Within PBEsol, Cu₂GaInO₄ (space group No. 164) (remark: doubtful) is found to have an average ε∞ of 5.724.
Within PBE, zincblende BP (space group No. 216) (-3% biaxial strain in the (111) plane) is found to have an average ε∞ of 9.181, a n∞ (orientational average) of 3.030 and a birefringence Δn (ne − no) of 0.057. When unstrained BP (F-43m) is measured, the refractive index is 3 (at 632.8 nm, 298 K, Brewster angle). When unstrained BP (zinc-blende, F-43m) is measured, the electronic permittivity is 8.2.
Within PBE, AlSb (space group F-43m) (remark: doubtful) is found to have an average ε∞ of 11.97 and a n∞ (orientational average) of 3.460. In the lab, it shows an electronic permittivity of 10.24 (300 K) and a refractive index of 3.2 (298 K).
Within LDA, InScAl2N4 (space group P3m1) (at 9 GPa) is found to have an average ε∞ of 5.785.
Within PBEsol, Mg₃PAs (space group No. 25) (-1.5% biaxial strain in the (010) plane) (remark: doubtful) is found to have an average ε∞ of 8.046.
Within PBE, SnGeO₄ (space group No. 65) (-0.75% uniaxial strain along [010]) (remark: doubtful) is found to have an average ε∞ of 4.839.
wurtzite MgTe (+0.5% biaxial strain in the (0001) plane) was studied in PBEsol, where its average ε∞ equals 5.565, its n∞ (orientational average) equals 2.359 and its birefringence Δn (ne − no) equals 0.025.
GaAlAs₂ (space group No. 115) (-4.5% biaxial strain in the (001) plane, other dimensions held) was studied in PBEsol (remark: doubtful), where its average ε∞ equals 10.72.
HfGeO4 (space group Cmmm) (on the lattice of TiGeO4) was studied in PBE, where its average ε∞ equals 4.468 and its n∞ (orientational average) equals 2.114.
cubic Cs₃Sb (space group No. 225) (+1.2% uniaxial strain along [110]) was studied in PBEsol (remark: doubtful), where its average ε∞ equals 8.142 and its n∞ (orientational average) equals 2.853. Experiment gives unstrained Cs3Sb (phase not stated) a refractive index of 1.98 (at 405 nm).
MgHgZnS3 (space group P3m1) (-1.6% biaxial strain in the (0001) plane) was studied in PBEsol (remark: doubtful), where its average ε∞ equals 6.486 and its n∞ (orientational average) equals 2.547.
MgCdZn₂O₄ (space group No. 6) was studied in PBEsol (remark: doubtful), where its average ε∞ equals 5.334 and its n∞ (orientational average) equals 2.310.